Computed values

compound  symmetry  system  functional  minimum ħω_p over polarizations [eV]  width of the transparency window above the lowest plasmon [eV]  reflectivity R(λ = 633 nm) [%]  plasmonic quality factor −ε1/ε2 at 633 nm  L*  colour coordinate a*
orthorhombic Na₃Pt₄B₂  Amm2, No. 38  wavelength: 633, thickness: 10  GGA-PBEsol  2.73  0.41  28  0.00  61  3